Crystal  Space group  Theory  Result  measured
NaAlH4  P21/c  r2SCANh  computed smallest direct band-gap energy Eg,dir 5.29 eV; mass per unit volume 1.50 g/cm³  NaAlH4 (I41/a): density 1.24 g/cm³ (298 K)
PbCl2  Fm-3m  HSE06  computed smallest direct band-gap energy Eg,dir 5.07 eV; bandgap calculated with spin–orbit coupling (SOC) 3.58 eV  PbCl2 (orthorhombic, Pnma): band gap 4.86 eV (5 K, from n=1 and n=2 excitons, assumed hydrogenic, exciton series), band gap 4.88 eV (298 K)
TiSi2N4  Pnma  r2SCAN  computed smallest direct band-gap energy Eg,dir 2.14 eV  -
RhSrCsH6  F-43m  HSE06  computed smallest direct band-gap energy Eg,dir 4.03 eV; bandgap calculated with spin–orbit coupling (SOC) 3.98 eV  -
Ca4P2Te  Pnma  r2SCAN  computed smallest direct band-gap energy Eg,dir 1.84 eV  -
In3NbS6  Imm2  r2SCAN+rVV10  computed smallest direct band-gap energy Eg,dir 0.43 eV  -
Be2CoH5  I4  HSE06  computed smallest direct band-gap energy Eg,dir 0.85 eV  -
BiTeS4  C2  r2SCAN+rVV10  computed smallest direct band-gap energy Eg,dir 0.84 eV  -
Ca2BaO3  C2/m  r2SCAN  computed smallest direct band-gap energy Eg,dir 3.27 eV  -
Cr22CoCd7S40  C2  HSE06  computed smallest direct band-gap energy Eg,dir 1.52 eV  -
CaZnHf2N4  Cmcm  r2SCAN  computed smallest direct band-gap energy Eg,dir 1.25 eV  -
schafarzikite-type CoSb2O4  -  HSE06  computed smallest direct band-gap energy Eg,dir 2.93 eV; mass per unit volume 5.56 g/cm³  -